Computed values

According to PET-OMat-S (machine-learned potential), PdMg6Sb (space group Amm2) has a ΔH_f of -0.21 eV/atom.
At the HSEsol level, thallium lead iodide (space group Cmcm) (under +1.5% shear between [001] and [100]) shows a theoretical smallest direct gap of 2.806 eV. In the lab, unstrained TlPbI3 (Cmcm) shows a band gap of 2.3 eV.